First-principles data

formula, space group, system, experimental value, method, remark, result
"silicon adatom on a single layer of WSi2N4 in vacuum, with no substrate", -, -, -, rev-vdW-DF2, such values missed their lab check, E(+1/0) - E_VBM 0.19 eV; E_CBM - E(+1/0) 1.89 eV; (+1/0) transition level referenced to vacuum -5.16 eV; E(0/-1) - E_VBM 1.68 eV; E_CBM - E(0/-1) 0.40 eV; (0/-1) transition level referenced to vacuum -3.67 eV
HfO2, P42/nmc, Ni on Hf's site, -, hybrid DFT (HSE06), less sure for a partly filled d or f shell; the host's gap may be too narrow; this method missed its lab check, E(-3/-4) - E_VBM 5.61 eV; E_CBM - E(-3/-4) 0.73 eV
orthorhombic germanium monoselenide, -, Bi dopant on a Se site, -, r²SCAN+rVV10 with HSE06 band edges, "spin-orbit coupling matters here, and is left out; this method missed its lab check", E(+1/-1) - E_VBM 0.28 eV; E_CBM - E(+1/-1) 1.08 eV
B4C, Cm, interstitial Pd, -, G₀W₀@r²SCAN + r²SCAN relaxation energies, a lower state may be missing; less sure for a partly filled d or f shell; an unsure finite-size correction; the host's gap may be too narrow; not converged with the cell's size; not checked against measurements, E(+2/+1) - E_VBM 0.19 eV
Al7BN8, Cm, "Mn dopant on an Al site, ordered alloy, Wyckoff position 4b, coordinated by 4 N at an average distance of 1.90 Å", -, r²SCAN with HSE06 band edges, less sure for a partly filled d or f shell; a charge may not be stable; an unsure finite-size correction; the host's gap may be too narrow; this method missed its lab check, E(+3/+2) - E_VBM 0.07 eV; E_CBM - E(+3/+2) 5.02 eV
rutile stannic oxide, P4_2/mnm, "Mg dopant on a Sn site, net magnetization 3 μB (q = +1), 2 μB (q = 0)", -, DFT (r2SCAN), the same atoms are lower as another defect; the spin is unsure; one charge would lose its carrier to a band; this method missed its lab check, E(+1/0) - E_VBM -0.28 eV; E_CBM - E(+1/0) 2.06 eV
diamond-cubic germanium, Fd-3m, "complex formed by substitutional P and substitutional Sb, charge-state-specific ground-state geometry", -, DFT (r2SCAN), the pair may not be bound, E(+2/0) - E_VBM 0.21 eV; pressure coefficient of the (+2/0) transition level relative to the valence band maximum -6 meV/GPa; pressure coefficient of the energy separation from the (+2/0) level up to the CBM 53 meV/GPa
quartz (silicon dioxide), P3_221, "complex formed by a Mg dopant on a Si site and a K interstitial, charge-state-specific ground-state geometry", -, DFT (r2SCAN), not checked against measurements, E(0/-1) - E_VBM 1.58 eV
interstitial Ir in organosilicate glass (SiCOH) with a methyl-to-Si ratio of 1, -, "most stable site in each amorphous cell, cell-averaged", -, DFT (r2SCAN), not checked against measurements; the glass is a bond-switching model; inside a band, E(+2/+1) - E_VBM -0.57 eV
carbon, Fd-3m, "substitutional Zr, charge-state-specific ground-state geometry", -, DD-r²SCAN, -, E(0/-1) - E_VBM 4.97 eV; pressure coefficient of the (0/-1) transition level relative to the valence band maximum 3 meV/GPa; pressure coefficient of the energy separation from the (0/-1) level up to the CBM 2 meV/GPa
GaAlSb2, P-4m2, "Pd dopant on a Ga site, alloy with an ordered atomic arrangement", -, hybrid DFT (HSE06), "spin-orbit coupling matters here, and is left out; may be too deep; less sure for a partly filled d or f shell; a charge may not be stable; a lower state may be missing", E(-1/-2) - E_VBM 0.81 eV; E_CBM - E(-1/-2) 0.28 eV
zinc-blende ZnSe, -, Au interstitial, -, DD-RSH-CAM, "a lower state may be missing; spin-orbit coupling matters here, and is left out; less sure for a partly filled d or f shell; a charge may not be stable; this method missed its lab check", E(+1/0) - E_VBM 2.91 eV; E_CBM - E(+1/0) 0.17 eV; E(0/-1) - E_VBM 2.94 eV; E_CBM - E(0/-1) 0.14 eV
wurtzite gallium(III) nitride, P6_3mc, "complex formed by an As dopant on a N site and interstitial N, net magnetization 1 μB (q = 0), 0 μB (q = -1)", -, DD-r²SCAN, the pair isn't bound at some charges, E(0/-1) - E_VBM 3.03 eV; E_CBM - E(0/-1) 0.66 eV
zinc-blende ZnS, F-43m, "Al on Zn's site next to a vacancy of S, in its lowest form at each charge", -, DFT (r2SCAN), the pair may not be bound; not checked against measurements, E(+3/+1) - E_VBM 0.54 eV; pressure coefficient of the (+3/+1) transition level relative to the valence band maximum -113 meV/GPa; pressure coefficient of the energy separation from the (+3/+1) level up to the CBM 171 meV/GPa
extra strontium atom in organosilicate glass (SiCOH) with one methyl group per three Si, -, "most stable site in each amorphous cell, cell-averaged", -, DFT (r2SCAN), not checked against measurements; the glass is a bond-switching model, E(+2/0) - E_VBM 3.84 eV
GaAl3P4, P-43m, "Re dopant on an Al site, alloy with an ordered atomic arrangement", -, G₀W₀@r²SCAN + r²SCAN relaxation energies, "spin-orbit coupling matters here, and is left out; less sure for a partly filled d or f shell; not converged with the cell's size; not checked against measurements", E(+1/0) - E_VBM 1.08 eV; E(0/-1) - E_VBM 2.29 eV
GaAl7N8, Cm, "interstitial Ar, an ordered alloy", -, r²SCAN with HSE06 band edges, the carriers may be the host's own; a lower state may be missing; the guest may have taken a host atom's site; an unsure finite-size correction; a charge may not be stable; the host's gap may be too narrow, E(+3/+2) - E_VBM 0.91 eV; E_CBM - E(+3/+2) 4.32 eV
Al8SbAs7, F-43m, "Hf dopant on an Al site, ordered alloy, 16e, As×4 at 2.48 Å on average", -, DD-RSH-CAM, "spin-orbit coupling matters here, and is left out; less sure for a partly filled d or f shell; this method missed its lab check", E(+1/0) - E_VBM 1.45 eV; E_CBM - E(+1/0) 0.33 eV
anatase (titania), -, "Fe dopant on a Ti site, net magnetization 5 μB (q = -1), 4 μB (q = -2)", -, HISS, this method missed its lab check, E(-1/-2) - E_VBM 4.02 eV; E_CBM - E(-1/-2) 0.45 eV
MgZn3Se4, P-43m, "P interstitial, alloy with an ordered atomic arrangement", -, r²SCAN with HSE06 band edges, a lower state may be missing; the guest may have taken a host atom's site; a charge may not be stable; an unsure finite-size correction; the host's gap may be too narrow, E(+3/+1) - E_VBM 0.25 eV; E_CBM - E(+3/+1) 2.39 eV
rhombohedral LaAlO3, R-3c, "Sn on Al's site, net spin 1 μB at charge 0 and 0 μB at charge -1", -, hybrid DFT (HSE06), one charge is never the lowest (negative U), E(0/-1) - E_VBM 4.68 eV; E_CBM - E(0/-1) 0.78 eV
silicon carbodiimide nitride, Aea2, Mn interstitial, -, DD-RSH-CAM, a lower state may be missing; less sure for a partly filled d or f shell; the carriers may be the host's own; a charge may not be stable; this method missed its lab check, E(-2/-3) - E_VBM 6.65 eV; E_CBM - E(-2/-3) 0.80 eV
zinc-blende gallium(III) phosphide, F-43m, "Nb dopant on a Ga site, charge-state-specific ground-state geometry", -, DD-r²SCAN, not checked against measurements, E(+1/0) - E_VBM 0.50 eV; pressure coefficient of the (+1/0) transition level relative to the valence band maximum -5 meV/GPa; pressure coefficient of the energy separation from the (+1/0) level up to the CBM -12 meV/GPa
luzonite-type Ga3AlAs4, -, "P interstitial, alloy with an ordered atomic arrangement", -, DD-RSH-CAM, a lower state may be missing; a charge may not be stable; this method missed its lab check, E(+1/0) - E_VBM 0.90 eV; E_CBM - E(+1/0) 0.99 eV; E(0/-1) - E_VBM 1.01 eV; E_CBM - E(0/-1) 0.88 eV
MgZnO2, Pmc2_1, "Ta dopant on a Zn site, alloy with an ordered atomic arrangement", -, r²SCAN with HSE06 band edges, "spin-orbit coupling matters here, and is left out; less sure for a partly filled d or f shell; a lower state may be missing; an unsure finite-size correction; the host's gap may be too narrow", E(+3/+1) - E_VBM 3.16 eV; E_CBM - E(+3/+1) 0.71 eV
monoclinic gallium(III) oxide, -, "Ir dopant on a Ga site, charge-state-specific ground-state geometry", "Ga2O3 (C2/m): defect level below the conduction band = 2.25 eV (single crystal, for Ir, deep donor, Ir3+/Ir4+, Ga(II) site, optical threshold, photoinduced IR absorption)", DFT (r2SCAN), not checked against measurements, E(+1/0) - E_VBM 1.65 eV; pressure coefficient of the (+1/0) transition level relative to the valence band maximum 7 meV/GPa; pressure coefficient of the energy separation from the (+1/0) level up to the CBM 38 meV/GPa
C-type scandia, -, "complex formed by a Mg dopant on a Sc site and a Sc vacancy, charge-state-specific ground-state geometry", -, DD-r²SCAN, the spin is unsure; its two charges lie on unlike sites or axes; not checked against measurements, E(0/-1) - E_VBM 2.02 eV; pressure coefficient of the (0/-1) transition level relative to the valence band maximum 0 meV/GPa; pressure coefficient of the energy separation from the (0/-1) level up to the CBM 8 meV/GPa
ferroelectric lithium tantalate, R3c, Re dopant on a Ta site, -, hybrid DFT (HSE06), "spin-orbit coupling matters here, and is left out; less sure for a partly filled d or f shell; a charge may not be stable; the host's gap is unsure", E(-1/-2) - E_VBM 5.19 eV; E_CBM - E(-1/-2) 0.23 eV
rock-salt magnesia, -, "complex formed by a B dopant on a Mg site and a Li dopant on a Mg site, charge-state-specific ground-state geometry", -, HSEsol, not checked against measurements, E(+1/0) - E_VBM 0.20 eV; pressure coefficient of the (+1/0) transition level relative to the valence band maximum -7 meV/GPa; pressure coefficient of the energy separation from the (+1/0) level up to the CBM 70 meV/GPa
orthorhombic antimony sulfide, -, Cu interstitial, -, G₀W₀@r²SCAN + r²SCAN+rVV10 relaxation energies, a lower state may be missing; less sure for a partly filled d or f shell; a charge may not be stable; not converged with the cell's size; not checked against measurements, E(+3/+1) - E_VBM 0.00 eV
tetragonal perovskite BTO, -, Pt dopant on a Ti site, -, G₀W₀@r²SCAN + r²SCAN relaxation energies, "the perfect host is probably unstable at 0 K; spin-orbit coupling matters here, and is left out; less sure for a partly filled d or f shell; a charge may not be stable; the host's gap is unsure; not converged with the cell's size; not checked against measurements", E(+1/0) - E_VBM 0.52 eV; E(0/-1) - E_VBM 2.69 eV; E(-1/-2) - E_VBM 2.66 eV
wurtzite aluminum nitride, -, "complex formed by a Ge dopant on an Al site and a Li dopant on an Al site, charge-state-specific ground-state geometry", -, DFT (r2SCAN), not checked against measurements, E(0/-1) - E_VBM 0.90 eV; pressure coefficient of the (0/-1) transition level relative to the valence band maximum -1 meV/GPa; pressure coefficient of the energy separation from the (0/-1) level up to the CBM 43 meV/GPa